Crystal; Symmetry; System; Functional; Remark; Result
gaseous GaMe(NMe3); -; name: methyl(trimethylamine)gallium; ωB97X-D3(BJ); -; "net Hirshfeld charge on the Ga atom 0.08 e; q_Hirshfeld(CH₃) -0.26 e; Hirshfeld charge on the trimethylamine ligand 0.17 e"
Al(C2H5)Cl* → AlCl* + C2H5* on Al-terminated Al3Ta(110); -; -; optB88-vdW//rev-vdW-DF2; "the same calculation in rev-vdW-DF2 missed its lab check; no saddle, and the path may rise further; the top lies below the separated reactants or products"; energy barrier of the proposed pathway from the adsorbed reactant 0.57 eV
gaseous ZrCp2(OMe)2; -; -; PBE0-D3(BJ); -; "shortest Zr-C distance, centre to ligand 2.542 angstrom; d_max(Zr-C), center to ligand 2.568 angstrom; r(Zr-O) between the central atom and the ligand 1.948 angstrom; intrinsic atomic orbital charge on the central Zr 1.45 e; central-atom Zr charge from Bader charge analysis 2.37 e"
LuPtSn; P-62m; r2SCAN structure; LAK + Boltzmann transport with a constant relaxation time; "the same calculation in r2SCAN missed its lab check on Hall coefficients for a constant mean free path; so anisotropic that a polycrystal's value can lie far from the mean"; "initial slope dρ_H/dB of the ordinary Hall resistivity for B ∥ a at 295 K (negative if electron-like) 4.21 ×10⁻¹⁰ m³/C; 295 K low-field ordinary Hall coefficient (B along c, electrons negative, holes positive) 38.4 ×10⁻¹⁰ m³/C; directional mean of the ordinary Hall coefficient for ωcτ ≪ 1 at 295 K (RH < 0 for electrons) 15.6 ×10⁻¹⁰ m³/C"